Simulation summary

Task: estimate the PBEsol on HSE06 geometries result for the Va_N–Mg_B center in hexagonal boron nitride (lattice parameters fixed at measured values, defect charge -1, total spin 1/2, approximate point group Cs).
Answer: net spin magnetization summed over all B sites 0.74 electrons, net spin magnetization summed over all Mg sites 0.08 electrons and net spin magnetization summed over all N sites 0.18 electrons